Computed values

We ran r2SCAN, against HSE06's band edges on a $\mathrm{Rh_{Ge}}$ center in Cu$_{2}$GeO$_{3}$ (space group No. 9) and found that its donor level below the CBM is 0.93 eV, its acceptor ionization energy ΔE$_{A}$ from the valence band edge is 1.35 eV, its depth ΔE of the deepest defect level from the closer of E$_{c}$ and E$_{v}$ is 0.62 eV, its defect emission peak energy is 1.06 eV and its classical energy barrier to non-radiative capture at the defect is 0.96 eV.
When a $\mathrm{Rh_{Si}}$ center in BeMgSi$_{2}$P$_{4}$ (space group No. 82) is calculated with r2SCAN, against HSE06's band edges, the donor level below the CBM is 1.13 eV, the acceptor ionization energy ΔE$_{A}$ from the valence band edge is 1.43 eV, the depth ΔE of the deepest defect level from the closer of E$_{c}$ and E$_{v}$ is 0.85 eV, the defect emission peak energy is 0.95 eV and the classical energy barrier to non-radiative capture at the defect is 1.25 eV.
We ran r2SCAN, against HSE06's band edges on a $\mathrm{I_{i}}$ center in In$_{4}$ZnP$_{4}$S (space group No. 160) and found that its donor level below the CBM is 0.61 eV, its acceptor ionization energy ΔE$_{A}$ from the valence band edge is 0.73 eV and its depth ΔE of the deepest defect level from the closer of E$_{c}$ and E$_{v}$ is 0.61 eV.
When interstitial Cu in HfO2 (space group Pca21) is calculated with r2SCAN, against HSE06's band edges, the donor level below the CBM is 1.48 eV, the acceptor ionization energy ΔE$_{A}$ from the valence band edge is 4.60 eV and the depth ΔE of the deepest defect level from the closer of E$_{c}$ and E$_{v}$ is 1.96 eV.
We ran r2SCAN, against HSE06's band edges on a $\mathrm{Nb_{Mo}}$ center in MoSr$_{3}$O$_{6}$ (space group No. 148) and found that its donor level below the CBM is 2.80 eV, its acceptor ionization energy ΔE$_{A}$ from the valence band edge is 1.12 eV and its depth ΔE of the deepest defect level from the closer of E$_{c}$ and E$_{v}$ is 1.12 eV.
When a substitutional vanadium impurity at the Mo site in ordered W$_{0.5}$Mo$_{0.5}$O$_{3}$ (space group No. 38) is calculated with r2SCAN, against HSE06's band edges, the donor level below the CBM is 1.61 eV, the acceptor ionization energy ΔE$_{A}$ from the valence band edge is 1.12 eV and the depth ΔE of the deepest defect level from the closer of E$_{c}$ and E$_{v}$ is 1.12 eV.
We ran a hydrogen-like model (on r2SCAN's band mass) on a $\mathrm{Ga_{i}}$ center in Cu$_{2}$Mg$_{2}$Ca$_{3}$P$_{4}$ (space group No. 164) (remark: a hydrogen-like estimate) and found that its donor level below the CBM is 0.03 eV and its depth ΔE of the deepest defect level from the closer of E$_{c}$ and E$_{v}$ is 0.03 eV.
We ran a hydrogen-like model (on r2SCAN's band mass) on W on Ge's site in SrGeO3 (space group Pm-3m) (remark: a hydrogen-like estimate) and found that its donor level below the CBM is 0.01 eV and its depth ΔE of the deepest defect level from the closer of E$_{c}$ and E$_{v}$ is 0.02 eV.